DFT results

According to r²SCAN, Ta at the Σ7 (321)[-111] symmetric tilt grain boundary in bcc Mo (on a Mo site at a distance of 0.8 Å from the grain boundary plane, 1 solute atom per 0.93 nm² of boundary) (remark: this method missed its lab check) has a segregation energy relative to a substitutional site in bulk Mo (negative = favorable segregation) of 0.11 eV.